First-principles data

When the gas-phase dissociative ionization e⁻ + ZnCl(acac) → Zn(acac)⁺ + Cl + 2 e⁻ (acac: acetylacetonato) is calculated with PBE0-D3(BJ)//ωB97X-D3(BJ) (remark: not checked against measurements), the thermochemical threshold energy at 0 K is 11.36 eV.
We ran r2SCAN ΔSCF on r2SCAN+rVV10 geometries on a surface Cu atom (bonded to 9 Cu, and to I of the adsorbate; level with the adsorbate-free surface's top heavy atom; one of 6 alike) beside reacted I2 (split into 2 × I (on Cu)) on bare Cu(111) surface (at a coverage of 1.14/nm²) (remark: its lab check passed, but had no case like this; other products may be lower) and found that its core-level Cu 2p3/2 binding energy (from the Fermi level, calibrated to one measured line) is 932.70 eV, its core-level Cu 2p3/2 binding-energy shift (relative to the substrate's own line) is -0.10 eV, its initial-state part of the Cu 2p3/2 shift (relative to the substrate's own line) is -0.23 eV and its final-state (screening) part of the Cu 2p3/2 shift (relative to the substrate's own line) is 0.13 eV.